Computed values

Hg$_{4}$Cd$_{30}$Te (P3, trigonal) / r2SCAN / heat of formation: -0.01 eV per atom
1T-NbS$_{2}$ (P-3m1, trigonal), without spin polarization / r2SCAN+rVV10 / heat of formation: -1.18 eV per atom [experimental value: NbS2 (phase not stated): formation enthalpy -356 kJ/mol (298.15 K)]
kusachiite (Bi$_{2}$CuO$_{4}$) / r2SCAN+U / heat of formation: -1.24 eV per atom
SrGeP$_{2}$ (P4$_{1}$2$_{1}$2, tetragonal) / r2SCANh / heat of formation: -0.72 eV per atom
K$_{2}$PdSe$_{2}$ (Immm, orthorhombic) / r2SCAN+rVV10 / heat of formation: -1.05 eV per atom
perovskite LaWN$_{3}$ / r2SCAN / heat of formation: -1.22 eV per atom
Hf$_{4}$ZnC$_{3}$Te (P2$_{1}$/m, monoclinic) / r2SCAN / heat of formation: -0.89 eV per atom
Li7NbO6 (R3) / r2SCAN / heat of formation: -2.32 eV per atom
ZrAgCd (Pnma, orthorhombic) / r2SCAN / heat of formation: -0.07 eV per atom
In4SbAs3 (P21/m) / r2SCAN+rVV10 / heat of formation: -0.24 eV per atom
Ir3Sn4I2 (P-3m1) / r2SCAN / heat of formation: -0.21 eV per atom
VO(AsO$_{4}$) (P4$_{2}$/mbc, tetragonal) / r2SCAN+rVV10 / heat of formation: -1.87 eV per atom
Y$_{7}$Ga$_{16}$Sb (P6/mmm, hexagonal) / r2SCAN / heat of formation: -0.62 eV per atom
La6Sc4Al5BO24 (I-4c2) / HSE06 / heat of formation: -3.44 eV per atom
PdCu3As (P4/nmm) / r2SCAN / heat of formation: -0.08 eV per atom
β-Li$_{3}$TaO$_{4}$ (C2/c, monoclinic) / HSE06 / heat of formation: -2.58 eV per atom